Calculated properties

When the etch step (*O)Si(CH3)3 + HF(g) → (*O)SiF(CH3)2 + CH4(g) (HF replacing CH3) on α-cristobalite SiO2(101) with 2.4 OSiMe3 and 2.4 OH per nm² (1.63 nm² cell) is calculated with HSE06-D3(BJ)//r2SCAN+rVV10 (remark: not checked against measurements), the binding energy of the reactant on the surface before reaction (negative if bound) is -0.34 eV, the reaction energy from the separated reactants to the separated products is -1.63 eV, the ΔE_rxn (separated reactants → separated products, most favourable site found) is -1.88 eV and the reaction energy before product desorption, relative to the separated reactants is -1.83 eV.
When the reaction GeH3CH3(g) → GeH2CH3* + H* (dissociative adsorption) at the two atoms of one dimer (bare Si and bare Si) on hydrogen-passivated (2×1) reconstruction of the silicon (001) surface, outside the reaction site (2.36 nm² cell) is calculated with RPBE//r2SCAN+rVV10 (remark: not checked against measurements), the pre-reaction adsorption energy, negative when bound is -0.03 eV and the E_rxn (product vs. separated reactants) is -1.84 eV.